Computed values

We ran r²SCAN on r²SCAN+rVV10 geometries on a surface Ru atom (bonded to H, O and 9 Ru, and to Si of the adsorbate; 1.0 Å below the adsorbate-free surface's top heavy atom; one of 2 alike) beside reacted SiH4 (split into SiH2 (on Ru) and 2 × H (on Ru)) on 0.25 ML O(hcp)/Ru(0001)-(2×2) (0.99 nm⁻² coverage) (remark: other products may be lower) and found that its Ru Bader charge (ground state) is 0.01 e and its Bader charge of Ru with the core hole (hole charge included) is -0.27 e. When a surface Ru atom (bonded to H, 6 Al and 4 Ru, and to Si of the adsorbate; 0.2 Å above the adsorbate-free surface's top heavy atom) beside reacted SiH(NMe2)3 (split into C6H18N3Si (on Ru) and H (on Ru)) on clean RuAl(110) surface (1.00 nm⁻² coverage) is calculated with r²SCAN on r²SCAN+rVV10 geometries (remark: other products may be lower), the Ru Bader charge (ground state) is -1.81 e and the Bader charge of Ru with the core hole (hole charge included) is -1.71 e.